Computed values

formula	case	theory	remark	result
bare ruthenium(0001)	reaction HfCpCl3 → Hf(C5H5)Cl2* + Cl* (HfCpCl3 = trichloro(cyclopentadienyl)hafnium) at a full inhibitor layer of aniline (bound by aniline → C6H6N* + ½ H2; 1.9 per nm²), less one molecule per cell,, in-plane cell area 1.57 nm², pressure of the gas 10 Pa	transition-state theory on r²SCAN+rVV10	not checked against measurements; an unconfirmed saddle; the product can fall back, so it assumes a further step that takes 1 s; with estimated vibrations	log10(r_net / s⁻¹) per site at 150 °C, competing reactions neglected 4.0; log10(r_net / s⁻¹) per site at 250 °C, competing reactions neglected 3.7; log10(r_net / s⁻¹) per site at 350 °C, competing reactions neglected 3.3
a-SiO₂ (4.1 OH/nm²)	reaction O-H* + Ru(tmm)(CO)3 → O-Ru(CO)3(tmm·H)* (Ru(tmm)(CO)3 = tricarbonyl(trimethylenemethane)ruthenium) at a full inhibitor layer of butanoic acid (bound by nPrCOOH + OH* → C4H7O2* + H2O; 3.4 per nm²), less one molecule per cell,, in-plane cell area 1.45 nm², pressure of the gas 10 Pa	transition-state theory on ωB97M-V//r²SCAN+rVV10	not checked against measurements; an unconfirmed saddle; one patch of a glass that a learned potential made; the product can fall back, so it assumes a further step that takes 1 s; the slab has a lower form; with estimated vibrations	log10(r_net / s⁻¹) per site at 150 °C, competing reactions neglected -6.0; log10(r_net / s⁻¹) per site at 250 °C, competing reactions neglected -6.5; log10(r_net / s⁻¹) per site at 350 °C, competing reactions neglected -7.8
bare W(110)	reaction HfCpCl3 → Hf(C5H5)Cl2* + Cl* (HfCpCl3 = trichloro(cyclopentadienyl)hafnium) at a full inhibitor layer of aniline (bound by aniline → C6H6N* + ½ H2; 2.0 per nm²), less one molecule per cell,, 1.48 nm² cell, gas at 10 Pa	transition-state theory on rev-vdW-DF2//r²SCAN+rVV10	not checked against measurements; an upper limit; with estimated vibrations	log10(r_net / s⁻¹) per site at 150 °C, competing reactions neglected 4.1; log10(r_net / s⁻¹) per site at 250 °C, competing reactions neglected 4.1; log10(r_net / s⁻¹) per site at 350 °C, competing reactions neglected 3.9
a-Al₂O₃ (7.2 OH/nm²)	reaction OH* + OctSH → C8H17S* + H2O (OctSH = 1-octanethiol), in-plane cell area 2.22 nm², pressure of the gas 10 Pa	transition-state theory on HSE06-D3(BJ)//r²SCAN+rVV10	r2SCAN+rVV10 missed its lab check on sticking probabilities; a lower path may exist; one patch of a glass that a learned potential made; the slab has a lower form	log10(r_net / s⁻¹) per site at 150 °C, competing reactions neglected -0.7; log10(r_net / s⁻¹) per site at 250 °C, competing reactions neglected -0.8; log10(r_net / s⁻¹) per site at 350 °C, competing reactions neglected -1.2; log10(r_net / s⁻¹) per site at 450 °C, competing reactions neglected -1.5